First-principles data

r2SCAN predicts that an O atom (bonded to 1 In, 1 Ga and 1 Zn; 3.91 Å from the defect) at interstitial H (charge -1; as a hydroxyl; nearest metals Zn at 2.4 Å, Zn at 2.5 Å, Zn at 2.6 Å, In at 2.8 Å and Zn at 3.1 Å) in amorphous In-Ga-Zn-O (In:Ga:Zn = 1:1:2) (remark: such values missed their lab check; a learned potential made the glass; it may ionize in a larger cell; metals trap two of the electrons, and in HSE06 such forms are almost never as stable as charge +1) has a quadrupole coupling C_Q of ¹⁷O of 5.50 MHz and a field-gradient asymmetry η of 0.18.
HSE06 on r2SCAN geometries gives an O atom (bonded to 2 Ga and 1 Zn; 2.81 Å from the defect) at interstitial H (charge -1; as H on metal; nearest metals Zn at 1.6 Å, Ga at 1.7 Å, Zn at 3.0 Å, Zn at 3.2 Å and Ga at 3.3 Å) in amorphous InGaZnO4 (remark: such values missed their lab check; a learned potential made the glass; usually not the lowest form at this charge) a quadrupole coupling C_Q of ¹⁷O of 5.41 MHz.
LAK on r2SCAN geometries predicts that an O atom (bonded to 1 In and 3 Zn; 2.98 Å from the defect) at an O vacancy holding one H (charge -1; as H on metal; the missing O was bonded to 1 In and 2 Zn; nearest metals Zn at 1.9 Å, Zn at 1.9 Å, In at 2.5 Å, Zn at 3.0 Å and Ga at 3.1 Å) in amorphous In-Ga-Zn-O (In:Ga:Zn = 1:1:4) (remark: such values missed their lab check; a learned potential made the glass; metals trap two of the electrons, and in HSE06 such forms are almost never as stable as charge +1; includes a lasting rearrangement of the glass) has a quadrupole coupling C_Q of ¹⁷O of 3.57 MHz.
r2SCAN predicts that an O atom (bonded to 1 In and 2 Ga; 2.91 Å from the defect) at interstitial H (charge -1; as a hydroxyl; nearest metals Ga at 2.4 Å, In at 2.7 Å, In at 2.8 Å, In at 2.8 Å and In at 3.2 Å) in amorphous ternary oxide containing indium and gallium in a mole ratio of 2 to 1 (remark: such values missed their lab check; a learned potential made the glass; it may ionize in a larger cell; metals trap two of the electrons, and in HSE06 such forms are almost never as stable as charge +1) has a quadrupole coupling C_Q of ¹⁷O of 5.29 MHz and a field-gradient asymmetry η of 0.25.
HSE06 on r2SCAN geometries predicts that an O atom (bonded to 2 In, 1 Ga and 1 Zn; 3.24 Å from the defect) at an O vacancy (charge +2; the missing O was bonded to 2 In, 1 Ga and 1 Zn; nearest metals Zn at 1.9 Å, Ga at 2.0 Å, In at 2.4 Å, In at 2.6 Å and Ga at 3.3 Å) in amorphous In-Ga-Zn-O (In:Ga:Zn = 2:1:2) (remark: such values missed their lab check; a learned potential made the glass; the sign means little, as η is near 1) has a quadrupole coupling C_Q of ¹⁷O of 2.94 MHz.
r2SCAN gives an O atom (bonded to 4 In; 3.04 Å from the defect) at an O vacancy holding one H (charge +1; as H on metal; the missing O was bonded to 4 In; nearest metals In at 2.1 Å, In at 2.2 Å, In at 2.6 Å, In at 3.0 Å and In at 3.5 Å) in amorphous ternary oxide containing indium and zinc in a mole ratio of 2 to 1 (remark: such values missed their lab check; a learned potential made the glass) a quadrupole coupling C_Q of ¹⁷O of -2.22 MHz and a field-gradient asymmetry η of 0.75.
r2SCAN gives an O atom (bonded to 1 In and 4 Zn; 2.92 Å from the defect) at an O vacancy holding one H (charge +1; as H on metal; the missing O was bonded to 2 In and 2 Zn; nearest metals Zn at 1.8 Å, In at 2.2 Å, In at 2.4 Å, Zn at 2.6 Å and Zn at 3.0 Å) in amorphous ternary oxide containing indium and zinc in a mole ratio of 1 to 3 (remark: such values missed their lab check; a learned potential made the glass) a quadrupole coupling C_Q of ¹⁷O of 2.29 MHz and a field-gradient asymmetry η of 0.48.
r2SCAN with semicore states predicts that an O atom (bonded to 1 In, 1 Ga and 2 Zn at 1.92 to 2.37 Å) in amorphous In-Ga-Zn oxide (In:Ga:Zn = 4:2:3) (defect-free, quenched sample 4) (remark: such values missed their lab check; a learned potential made the glass) has a quadrupole coupling C_Q of ¹⁷O of -2.17 MHz.